Relaxed structures from a DFT study of interstitial Li at the B core of the 90° Shockley partial in BAs (F-43m)

They can include metastable forms and reference structures, such as a clean host or a free molecule. Learned potentials proposed many of the starting structures, and made any amorphous part.

The defect in the dipole's cell (As288B288Li, charge +3), relaxed in r2SCAN:
577
Lattice="16.5858 -16.6472 0.0114 18.557 16.6472 -0.0169 0 0 13.5337" pbc="T T T"
As 17.32 -14.202 0.023
B 19.236 -13.495 0.024
As 13.282 -11.44 0.017
As 19.145 -11.42 0.015
B 15.234 -10.739 0.018
B 21.064 -10.703 0.01
As 9.281 -8.68 0.018
As 15.2 -8.656 0.013
As 21.036 -8.647 0.007
B 17.158 -7.968 0.012
As 17.18 -5.889 0.012
As 22.986 -5.914 0.003
B 24.932 -5.26 0.018
B 7.258 -5.18 0.011
B 13.266 -5.187 0.011
B 19.142 -5.204 0.008
As 24.966 -3.208 0.029
As 7.183 -3.091 0.005
As 13.355 -3.103 0.016
As 19.229 -3.127 0.009
B 3.216 -2.43 0.025
B 15.365 -2.421 0.011
B 21.199 -2.448 0
As 15.601 -0.344 0.031
B 0.982 0.355 0.032
B 17.576 0.351 0.007
As 17.803 2.426 0.01
As 29.994 2.377 0.017
As 6.472 2.497 0.009
As 12.082 2.563 0.032
B 25.824 3.016 0.036
B 19.789 3.118 0.006
B 31.934 3.128 0.01
B 14.017 3.18 0.005
As 25.849 5.134 0.017
As 14.084 5.232 0.008
As 19.895 5.196 0.007
B 27.839 5.845 0.005
B 16.027 5.903 0.004
B 21.876 5.875 0.009
As 10.25 7.98 -0.007
As 16.056 7.966 0.006
As 21.908 7.962 0.007
B 12.192 8.637 0.014
B 17.998 8.659 0.003
B 23.877 8.652 0.012
As 12.182 10.677 0.031
As 17.978 10.733 0.002
As 23.859 10.749 0.005
B 14.106 11.372 -0.005
B 19.917 11.431 0.002
As 19.835 13.511 0.002
B 15.942 14.179 -0.007
B 26.907 -2.583 0.109
As 2.98 -0.337 0.065
B 6.713 0.404 0.081
B 11.66 0.564 0.334
As 27.216 -0.587 0.414
B 9.956 0.555 0.994
As 29.491 -0.557 1.543
As 9.326 2.539 1.522
As 10.307 -3.016 1.595
B 7.356 5.975 1.648
As 14.402 -14.212 1.711
B 16.33 -13.501 1.714
As 16.23 -11.426 1.708
As 22.032 -11.392 1.693
B 12.253 -10.783 1.707
B 18.167 -10.731 1.706
As 12.235 -8.672 1.7
As 18.133 -8.657 1.702
As 23.927 -8.643 1.68
B 8.291 -7.966 1.71
B 14.21 -7.973 1.707
B 20.075 -7.963 1.7
B 25.873 -8.003 1.695
As 25.873 -5.974 1.704
As 14.232 -5.879 1.709
As 20.095 -5.896 1.7
As 8.291 -5.842 1.699
B 16.213 -5.198 1.705
B 22.044 -5.218 1.696
B 10.282 -5.132 1.652
As 22.114 -3.15 1.697
As 4.241 -3.104 1.719
As 16.302 -3.115 1.71
B 29.702 -2.583 1.696
B 24.066 -2.491 1.714
B 6.199 -2.369 1.73
B 12.39 -2.365 1.684
B 18.289 -2.428 1.701
As 18.494 -0.352 1.694
As 24.24 -0.407 1.681
B 20.491 0.343 1.667
B 33.229 0.348 1.684
B 14.71 0.364 1.728
As 14.909 2.442 1.704
As 20.75 2.413 1.69
As 3.629 2.457 1.709
B 28.869 2.983 1.705
B 16.869 3.125 1.701
B 22.783 3.077 1.692
B 5.509 3.197 1.692
B 11.18 3.303 1.687
As 28.826 5.121 1.696
As 16.971 5.2 1.698
As 22.861 5.169 1.697
As 11.204 5.309 1.693
B 24.861 5.834 1.718
B 13.145 5.933 1.697
B 18.932 5.89 1.697
As 13.16 7.972 1.704
As 18.969 7.969 1.696
As 24.879 7.954 1.704
B 15.093 8.654 1.697
B 20.928 8.661 1.697
As 15.073 10.712 1.697
As 20.911 10.747 1.696
B 16.996 11.418 1.693
B 22.866 11.454 1.697
As 16.918 13.488 1.687
B 18.831 14.2 1.691
As 18.613 16.293 1.697
B 27.805 -5.321 1.753
As 27.799 -3.293 1.798
As 12.752 -0.297 1.792
B 3.954 0.376 1.769
As 26.738 2.316 1.776
As 6.017 -0.269 1.87
B 26.195 0.285 1.94
As 9.855 -0.243 3.032
B 8.348 3.276 3.246
B 9.405 -2.304 3.292
As 32.276 -0.382 3.343
B 23.307 0.306 3.344
B 30.234 0.311 3.315
As 8.327 5.3 3.312
As 17.324 -14.201 3.405
B 19.237 -13.491 3.408
As 13.277 -11.447 3.397
As 19.144 -11.422 3.398
B 15.231 -10.745 3.398
B 21.066 -10.72 3.391
As 9.279 -8.683 3.399
As 15.2 -8.661 3.396
As 21.033 -8.661 3.389
B 11.249 -7.956 3.388
B 17.157 -7.971 3.394
B 22.966 -7.979 3.377
As 17.181 -5.892 3.394
As 22.971 -5.939 3.386
As 11.258 -5.838 3.371
B 24.914 -5.317 3.39
B 13.253 -5.166 3.399
B 19.141 -5.204 3.391
B 7.311 -5.113 3.399
As 24.929 -3.298 3.397
As 30.64 -3.209 3.407
As 13.315 -3.07 3.41
As 19.227 -3.129 3.39
As 7.298 -2.975 3.393
B 3.199 -2.434 3.402
B 15.344 -2.411 3.404
B 21.189 -2.445 3.385
As 21.356 -0.368 3.371
As 2.965 -0.339 3.416
As 15.567 -0.335 3.443
B 0.991 0.358 3.393
B 17.573 0.352 3.409
As 17.805 2.427 3.393
As 23.718 2.365 3.414
As 29.962 2.385 3.377
As 12.031 2.48 3.375
As 6.464 2.556 3.392
B 13.98 3.141 3.391
B 19.795 3.116 3.385
B 31.922 3.118 3.378
As 25.843 5.129 3.435
As 14.067 5.209 3.389
As 19.899 5.197 3.387
B 27.838 5.838 3.396
B 16.016 5.888 3.388
B 21.882 5.878 3.387
B 10.25 5.967 3.376
As 10.25 7.993 3.387
As 16.05 7.956 3.387
As 21.917 7.973 3.386
B 12.196 8.636 3.4
B 17.993 8.653 3.387
B 23.893 8.672 3.391
As 12.188 10.67 3.42
As 17.973 10.728 3.385
As 23.888 10.785 3.385
B 14.103 11.382 3.395
B 19.912 11.426 3.385
As 19.827 13.504 3.381
B 15.939 14.18 3.377
B 26.827 -2.595 3.507
B 11.794 0.394 3.451
B 25.814 3.009 3.478
B 6.92 0.561 3.69
As 26.514 -0.591 3.813
B 8.567 0.555 4.395
As 24.228 -0.565 4.928
As 9.189 2.522 4.923
As 10.295 -3.009 5.041
B 33.219 0.347 5.047
B 7.368 5.955 5.027
As 14.386 -14.215 5.09
B 16.321 -13.507 5.094
As 16.225 -11.431 5.091
As 22.031 -11.387 5.089
B 12.277 -10.75 5.089
B 18.163 -10.736 5.089
As 12.25 -8.655 5.08
As 18.128 -8.662 5.086
As 23.933 -8.65 5.063
B 8.289 -7.969 5.092
B 14.217 -7.963 5.086
B 20.069 -7.972 5.081
B 25.872 -7.988 5.086
As 25.873 -5.957 5.095
As 14.238 -5.874 5.084
As 20.085 -5.909 5.082
As 8.291 -5.846 5.087
B 27.809 -5.307 5.123
B 16.217 -5.196 5.085
B 22.029 -5.24 5.076
B 10.275 -5.129 5.067
As 22.083 -3.19 5.077
As 4.223 -3.12 5.086
As 16.309 -3.117 5.087
B 24.023 -2.578 5.073
B 29.661 -2.507 5.087
B 6.162 -2.37 5.083
B 12.34 -2.353 5.121
B 18.295 -2.426 5.083
As 29.479 -0.412 5.054
As 18.501 -0.35 5.092
B 20.478 0.348 5.071
B 3.843 0.372 5.122
B 14.584 0.369 5.145
As 14.891 2.44 5.091
As 20.736 2.42 5.083
As 3.629 2.463 5.088
B 16.863 3.12 5.082
B 22.752 3.099 5.084
B 28.952 3.087 5.096
B 5.52 3.214 5.088
B 11.128 3.176 5.059
As 11.176 5.236 5.063
As 16.968 5.198 5.081
As 22.851 5.183 5.084
As 28.876 5.175 5.084
B 13.123 5.898 5.08
B 18.931 5.886 5.079
B 24.847 5.857 5.102
As 13.148 7.95 5.087
As 18.968 7.965 5.078
As 24.873 7.965 5.087
B 15.088 8.636 5.078
B 20.927 8.655 5.079
As 15.074 10.693 5.078
As 20.907 10.741 5.076
B 16.995 11.415 5.075
B 22.861 11.442 5.076
As 16.922 13.491 5.071
B 18.838 14.2 5.073
As 18.626 16.294 5.06
As 27.798 -3.275 5.16
As 5.795 -0.286 5.17
As 12.506 -0.264 5.245
As 26.986 2.349 5.166
B 27.53 0.307 5.328
As 8.672 -0.271 6.4
B 9.14 -2.333 6.666
As 21.436 -0.377 6.728
As 32.354 -0.375 6.747
B 23.487 0.307 6.699
B 30.413 0.305 6.715
As 23.756 2.375 6.745
B 8.343 3.258 6.653
As 8.317 5.286 6.713
As 17.319 -14.202 6.789
B 19.235 -13.495 6.787
As 13.281 -11.44 6.783
As 19.145 -11.42 6.781
B 15.233 -10.739 6.784
B 21.064 -10.703 6.773
As 9.281 -8.679 6.784
As 15.2 -8.656 6.779
As 21.036 -8.647 6.773
B 11.254 -7.965 6.769
B 17.157 -7.968 6.778
B 22.974 -7.962 6.756
As 11.272 -5.857 6.751
As 17.18 -5.889 6.778
As 22.986 -5.913 6.768
B 24.933 -5.26 6.785
B 7.26 -5.173 6.778
B 13.263 -5.18 6.776
B 19.142 -5.203 6.774
As 24.966 -3.208 6.796
As 30.641 -3.225 6.762
As 7.191 -3.08 6.77
As 13.346 -3.092 6.775
As 19.229 -3.127 6.775
B 3.217 -2.43 6.791
B 15.358 -2.418 6.776
B 21.199 -2.448 6.766
As 2.982 -0.337 6.829
As 15.581 -0.34 6.789
B 0.983 0.355 6.798
B 6.742 0.395 6.842
B 17.564 0.351 6.771
As 17.799 2.426 6.775
As 29.993 2.377 6.783
As 6.485 2.488 6.769
As 12.069 2.553 6.787
B 25.824 3.016 6.803
B 19.786 3.118 6.772
B 31.934 3.128 6.777
B 14.005 3.176 6.775
As 25.849 5.135 6.784
As 14.08 5.228 6.775
As 19.894 5.196 6.773
B 27.839 5.846 6.772
B 10.249 5.945 6.75
B 16.024 5.901 6.771
B 21.875 5.875 6.776
As 10.25 7.977 6.759
As 16.055 7.965 6.772
As 21.909 7.963 6.774
B 12.192 8.636 6.78
B 17.998 8.658 6.77
B 23.878 8.654 6.779
As 12.182 10.676 6.797
As 17.977 10.733 6.768
As 23.861 10.752 6.771
B 14.106 11.372 6.762
B 19.917 11.431 6.769
As 19.836 13.511 6.768
B 15.942 14.179 6.76
B 26.907 -2.583 6.875
B 11.611 0.569 7.06
As 27.216 -0.587 7.181
B 9.955 0.57 7.742
As 29.491 -0.557 8.31
As 9.324 2.543 8.282
As 23.927 -8.643 8.441
B 10.281 -5.13 8.418
As 10.306 -3.014 8.357
As 24.241 -0.407 8.448
B 20.491 0.343 8.431
B 5.506 3.197 8.444
B 11.178 3.303 8.446
B 7.355 5.974 8.4
As 14.402 -14.212 8.477
B 16.33 -13.501 8.48
As 16.23 -11.426 8.474
As 22.031 -11.392 8.455
B 12.253 -10.783 8.474
B 18.167 -10.732 8.472
As 12.235 -8.671 8.466
As 18.133 -8.657 8.468
B 8.291 -7.965 8.477
B 14.209 -7.973 8.472
B 20.075 -7.963 8.465
B 25.873 -8.004 8.46
As 25.873 -5.975 8.471
As 14.232 -5.879 8.471
As 20.095 -5.896 8.466
As 8.291 -5.841 8.465
B 27.805 -5.321 8.52
B 16.213 -5.198 8.471
B 22.044 -5.218 8.462
As 22.114 -3.15 8.463
As 4.242 -3.103 8.485
As 16.302 -3.115 8.472
B 29.702 -2.583 8.463
B 24.066 -2.491 8.48
B 6.201 -2.368 8.495
B 12.388 -2.362 8.451
B 18.289 -2.428 8.465
As 18.494 -0.352 8.454
As 12.738 -0.291 8.527
B 33.229 0.348 8.451
B 3.956 0.376 8.532
B 14.702 0.363 8.494
As 26.739 2.316 8.543
As 14.905 2.442 8.469
As 20.75 2.413 8.456
As 3.627 2.457 8.47
B 28.869 2.983 8.471
B 16.867 3.125 8.468
B 22.784 3.077 8.458
As 28.826 5.121 8.462
As 16.97 5.2 8.464
As 22.861 5.169 8.464
As 11.204 5.308 8.459
B 24.861 5.834 8.484
B 13.144 5.933 8.463
B 18.931 5.89 8.464
As 13.159 7.972 8.471
As 18.969 7.969 8.463
As 24.879 7.955 8.47
B 15.093 8.654 8.463
B 20.928 8.661 8.464
As 15.073 10.712 8.464
As 20.911 10.747 8.462
B 16.996 11.418 8.46
B 22.867 11.454 8.464
As 16.918 13.488 8.454
B 18.831 14.2 8.458
As 18.613 16.293 8.463
As 27.799 -3.293 8.565
As 6.02 -0.269 8.624
B 26.195 0.285 8.707
As 9.832 -0.251 9.768
B 8.322 3.293 9.978
B 22.966 -7.98 10.141
As 11.259 -5.838 10.136
B 9.396 -2.312 10.06
As 21.356 -0.368 10.136
As 32.276 -0.382 10.11
B 23.307 0.306 10.11
B 30.235 0.311 10.082
As 29.963 2.385 10.144
As 12.032 2.486 10.135
As 6.445 2.56 10.149
B 31.922 3.118 10.145
As 8.318 5.314 10.07
B 10.248 5.968 10.14
As 19.827 13.504 10.148
B 15.939 14.181 10.144
As 17.323 -14.201 10.171
B 19.237 -13.491 10.172
As 13.277 -11.447 10.164
As 19.144 -11.422 10.163
B 15.232 -10.745 10.164
B 21.066 -10.72 10.155
As 9.279 -8.683 10.166
As 15.2 -8.661 10.162
As 21.033 -8.661 10.155
B 11.249 -7.957 10.155
B 17.157 -7.971 10.16
As 17.181 -5.892 10.159
As 22.971 -5.94 10.152
B 24.914 -5.317 10.156
B 13.256 -5.172 10.162
B 19.141 -5.204 10.157
B 7.31 -5.115 10.166
As 24.929 -3.298 10.163
As 30.64 -3.208 10.174
As 13.323 -3.079 10.166
As 19.227 -3.129 10.155
As 7.293 -2.978 10.16
B 3.199 -2.434 10.168
B 15.35 -2.414 10.169
B 21.189 -2.445 10.151
As 2.964 -0.339 10.179
As 15.583 -0.338 10.196
B 0.991 0.358 10.158
B 11.815 0.382 10.208
B 17.582 0.351 10.171
As 17.809 2.427 10.157
As 23.718 2.365 10.18
B 25.814 3.009 10.244
B 13.984 3.142 10.16
B 19.797 3.116 10.151
As 25.843 5.129 10.201
As 14.067 5.21 10.155
As 19.9 5.197 10.153
B 27.838 5.838 10.163
B 16.017 5.889 10.155
B 21.883 5.879 10.154
As 10.249 7.994 10.153
As 16.05 7.956 10.154
As 21.917 7.973 10.153
B 12.195 8.636 10.166
B 17.993 8.653 10.154
B 23.893 8.672 10.158
As 12.188 10.67 10.187
As 17.973 10.728 10.151
As 23.887 10.784 10.152
B 14.103 11.382 10.162
B 19.912 11.426 10.152
B 26.827 -2.595 10.273
B 6.895 0.563 10.445
As 26.514 -0.591 10.58
B 8.523 0.563 11.14
As 24.227 -0.565 11.694
As 9.124 2.609 11.683
As 12.25 -8.655 11.846
As 23.931 -8.647 11.831
B 20.069 -7.972 11.848
As 20.085 -5.909 11.849
B 22.029 -5.241 11.843
B 10.278 -5.131 11.835
As 22.083 -3.191 11.844
As 10.296 -3.008 11.809
B 24.023 -2.578 11.84
B 18.297 -2.427 11.849
As 29.479 -0.412 11.821
B 20.481 0.348 11.838
B 33.219 0.347 11.813
As 20.738 2.42 11.849
B 16.872 3.122 11.848
B 11.118 3.188 11.824
As 11.175 5.246 11.832
As 16.971 5.199 11.847
B 13.125 5.9 11.847
B 18.933 5.887 11.845
B 7.364 5.959 11.795
As 18.969 7.966 11.845
B 15.088 8.637 11.845
B 20.927 8.655 11.846
As 15.074 10.694 11.844
As 20.907 10.74 11.842
B 16.995 11.416 11.842
B 22.86 11.441 11.843
As 16.922 13.491 11.837
B 18.838 14.2 11.84
As 18.626 16.294 11.827
As 14.387 -14.215 11.857
B 16.322 -13.506 11.862
As 16.226 -11.43 11.858
As 22.029 -11.384 11.856
B 12.278 -10.751 11.856
B 18.164 -10.736 11.856
As 18.129 -8.662 11.853
B 8.29 -7.97 11.859
B 14.218 -7.965 11.852
B 25.872 -7.987 11.853
As 25.872 -5.956 11.862
As 14.24 -5.877 11.85
As 8.291 -5.848 11.853
B 27.809 -5.306 11.89
B 16.219 -5.198 11.851
As 27.798 -3.274 11.926
As 4.22 -3.122 11.853
As 16.313 -3.119 11.853
B 29.661 -2.507 11.853
B 6.159 -2.371 11.85
B 12.361 -2.382 11.885
As 18.506 -0.35 11.857
As 5.782 -0.286 11.935
B 3.834 0.373 11.888
B 14.643 0.374 11.906
As 26.986 2.349 11.932
As 14.903 2.445 11.855
As 3.625 2.464 11.855
B 22.753 3.098 11.85
B 28.952 3.087 11.863
B 5.513 3.217 11.854
As 22.851 5.183 11.851
As 28.876 5.175 11.851
B 24.847 5.857 11.868
As 13.148 7.952 11.854
As 24.874 7.965 11.854
As 12.621 -0.312 11.997
B 27.53 0.307 12.094
Li 10.511 0.762 12.06
As 8.624 -0.297 13.213
B 9.134 -2.35 13.441
B 8.324 3.278 13.446
B 11.254 -7.967 13.536
B 22.974 -7.962 13.526
As 11.273 -5.859 13.52
As 30.642 -3.224 13.529
As 21.436 -0.377 13.496
As 32.354 -0.374 13.514
B 23.487 0.306 13.467
B 30.413 0.305 13.482
As 23.756 2.375 13.512
As 8.311 5.301 13.491
B 10.247 5.948 13.522
